bare alpha-Al$_{2}$O$_{3}$ (0001), O atom (bonded to H and C) of intact adsorbed acetic acid, coverage 0.73 × 10¹⁴ cm⁻²; PBEsol ΔSCF on r2SCAN+rVV10 geometries (remark: at best metastable, as a reacted form is lower; less sure, as electrons probably drifted into a level that the hole pulls down); BE(O 1s) relative to E$_{vac}$ of the surface prior to adsorption (single-line experimental calibration): 540.85 eV; binding energy offset of the oxygen 1s photoemission peak from the substrate's own peak: 5.39 eV
silicon, Au interstitial, N↑ − N↓ equivalent to 0 μB at q = +1 and 1 μB at q = 0; DD-r2SCAN (remark: one charge is never the lowest (negative U); such values missed their lab check); vertical photoionization energy for electron emission from charge state 0: 0.39 eV; vertical emission energy for radiative hole capture at charge state 0: 0.75 eV
gas-phase dissociation OsMe3 → OsMe2 + CH3; B2GP-PLYP-D3(BJ)//ωB97X-D3(BJ) (remark: not checked against measurements); bond dissociation energy (BDE) at 0 K: 2.62 eV
dissociative (e,2e) reaction of gas-phase VO(OH)$_{2}$ leading to neutral V(OH)$_{2}$ and the O⁺ ion; CCSD(T)//ωB97X-D3(BJ) (remark: not checked against measurements; a large triples correction); thermochemical onset at 0 K: 19.77 eV
(110) surface of molybdenum with a 2×1 superstructure of oxygen in threefold hollows at half-monolayer coverage, N atom (in C6H18HfN3; bonded to 2 C and Hf; one of 2 alike) of reacted Hf(NMe2)4 (split into C6H18HfN3 (on Mo and O) and C2H6N (on Mo)), coverage 0.89 × 10¹⁴ cm⁻²; r2SCAN on r2SCAN+rVV10 geometries (remark: other products may be lower; the hole is probably overscreened in this small cell); final-state Bader charge of N, including the core-hole charge: -1.19 e; adsorbate's uptake of Bader electrons in response to core ionisation (overstates the charge transfer): 0.50
a single Cu adatom on Ta(110) with Ti in a quarter of its top layer; DFT-PBEsol (remark: the same calculation in r2SCAN+rVV10 missed its lab check on metal adatoms; the added element's arrangement is assumed); adatom adsorption energy, E$_{ads}$ = E(slab+atom) − E(slab) − E(atom): -4.032 eV
wurtzite Al$_{0.75}$Sc$_{0.25}$N co-doped with Ca (2.08% of cation sites) and Zr (2.08% of cation sites), no applied stress, one SQS realization with cell contents Al$_{34}$Sc$_{12}$ZrCaN$_{48}$; r2SCAN+rVV10; cell volume per cation: 22.88 Å³; c-to-a ratio: 1.548; mean wurtzite u value: 0.3918
a free-standing (101) film of 8 cation layers cut from polar orthorhombic (Pca21) Hf0.5Zr0.5O2, polar axis c, Hf and Zr in alternate planes, at -3% biaxial strain, bare, faces named by its polarization as cut; r2SCAN+rVV10 (remark: not checked against measurements; the film left that phase as it relaxed, and what it became depends on the search); surface excess energy per unit area, averaged over both sides and referenced to the equally strained crystal: 2.098 J/m^2; energy relative to the unstrained bulk monoclinic (P21/c) phase: 684.8 meV per cation; vacuum level difference between the polar faces (positive minus negative): -0.18 eV
boron arsenide (F$\bar{4}$3m), substitutional Si solute on the As site at a coherent (111) twin boundary, rotation twin, charge state -1, relative to the same bulk site on the lower-energy side of the polar boundary; r2SCAN (VASP) (remark: not checked against measurements; uncertain by about 0.005 eV from the potential step across the fault); relative energy of the site with local hexagonal stacking 1.1 Å from the fault midplane on the cation-face side: 0.013 eV; segregation energy E$_{seg}$ (negative if favorable) in locally cubic stacking, 1.7 Å from the fault center on the anion-face side: 0.024 eV; site energy ΔE in a cubic stacking environment, 3.8 Å from the centre of the planar defect towards the cation-terminated face: -0.006 eV; segregation energy E$_{seg}$ (negative if favorable) in locally cubic stacking, 4.5 Å from the fault center on the anion-face side: 0.030 eV; site energy ΔE in a cubic stacking environment, 6.6 Å from the centre of the planar defect towards the cation-terminated face: -0.001 eV
anion dissociation (CoF$_{3}$⁻ → CoF$_{2}$ + F⁻, gas phase); ωB97M-V//ωB97X-D3(BJ) (remark: not checked against measurements); dissociation energy at 0 K: 3.43 eV
isolated neutral Na–Ge atom pair, ΔE = E$_{pair}$ − ΣE_atom, lowest electronic state identified; scalar-relativistic LDA (remark: not checked against measurements); interatomic potential at 0.15 Å: 11659.4 eV; interatomic potential at 0.2 Å: 6727.4 eV; interatomic potential at 0.25 Å: 4284.4 eV; interatomic potential at 0.3 Å: 2806.0 eV; interatomic potential at 0.35 Å: 1900.0 eV; interatomic potential at 0.4 Å: 1327.1 eV
Ru(0001), with a full layer of H in fcc hollows, O atom (bonded to 3 Ru of the surface; accepting an H bond from O) of reacted O3 (split into H2O2 (with H2 from the slab, on Ru) and O (on Ru)), coverage 0.99 per nm²; RPBE ΔSCF on r2SCAN+rVV10 geometries (remark: other products may be lower); O 1s binding energy (referenced to the Fermi level, calibrated to one measured line): 529.94 eV
hydroxylated monoclinic ZrO2(-111), with 4.5 bridging OH per nm², O atom (in C6H18N3O3Zr; bonded to C and O) of the adsorbed product of the step O-Zr(NMe2)3* + O3 → O-Zr(NMe2)2(NMeCH2-OOOH)* (earlier: Zr(NMe2)4 binds at O-H and loses NMe2 as HNMe2), coverage 0.75 per nm²; r2SCAN ΔSCF on r2SCAN+rVV10 geometries (remark: not checked against measurements; the product may have lower forms; less sure, as electrons probably drifted into a level that the hole pulls down); O 1s core-level shift (CLS) from O bonded to O in the free O$_{3}$ molecule: -3.57 eV; O 1s final-state shift with respect to O bound to O in gas-phase O$_{3}$: -2.60 eV
a-In-Zn-O (cation ratio In:Zn = 1:5), O atom (neighbours Zn at 1.95 Å (which has 4 O), Zn at 1.98 Å (4 O), Zn at 2.02 Å (4 O), Zn at 2.03 Å (4 O); 2.31 Å from the defect) at interstitial H (charge 0; as H on metal; nearest metals Zn at 1.7 Å, Zn at 1.7 Å, Zn at 2.4 Å, Zn at 2.7 Å and Zn at 2.8 Å); HSE06 on r2SCAN geometries (remark: a learned potential made the glass; this form is never the stable one in HSE06); isotropic component of the ¹⁷O hyperfine tensor: -44.0 MHz; smallest-magnitude principal component of the oxygen-17 hyperfine interaction: -13.0 MHz; principal ¹⁷O HFCC (middle in magnitude): -13.0 MHz; ¹⁷O hyperfine principal value (largest in magnitude): -106 MHz
amorphous In-Ga oxide (In:Ga = 2:1), O atom (bonded to 3 In and 1 Ga; to 2 In and 1 Ga without the defect; 2.71 Å from the defect) at an O vacancy holding one H (charge -1; as H on metal; the missing O was bonded to 3 In and 1 Ga; nearest metals In at 1.7 Å, Ga at 2.2 Å, In at 2.2 Å, Ga at 2.5 Å and Ga at 3.5 Å); DFT (r2SCAN) (remark: such values missed their lab check; a learned potential made the glass; metals trap two of the electrons, and in HSE06 such forms are almost never as stable as charge +1; the sign means little, as η is near 1); C_Q (e²qQ/h) of ¹⁷O: 1.99 MHz; η$_{Q}$: 0.93
amorphous indium gallium zinc oxide with an atomic ratio of In:Ga:Zn = 5:1:3, In atom (with a share of the trapped electrons; neighbours O at 2.10, 2.23 and 2.26 Å; nearest metal Zn at 2.55 Å; 2.17 Å from the defect) at an O vacancy holding one H (charge -1; as H on metal; the missing O was bonded to 2 In, 1 Ga and 1 Zn; nearest metals Ga at 2.0 Å, In at 2.2 Å, In at 2.2 Å, Zn at 2.3 Å and In at 3.4 Å); r2SCAN ΔSCF (remark: not checked against measurements; a learned potential made the glass; it may ionize in a larger cell; metals trap two of the electrons, and in HSE06 such forms are almost never as stable as charge +1; without the cell's charged background, about 0.2 eV higher per unit of positive charge); In 3d core-level shift (CLS) from the mean In binding energy in the pristine film: -0.48 eV